DFT results

a single C atom inserted into amorphous Ta2N (in one cell, at the highest saddle of the easiest endless path, with nearby atoms Ta 1.99, Ta 2.12, Ta 2.21, Ta 2.30, Ta 2.31 Å away, without zero-point energy) was studied in RPBE on rescaled r2SCAN geometries (remark: not checked against measurements; for H in metallic glasses such barriers are mostly above the measured ones; a learned potential made the glass), where its activation energy of permeation (per atom, from diamond) equals 1.09 eV and its activation energy of diffusion equals 2.08 eV.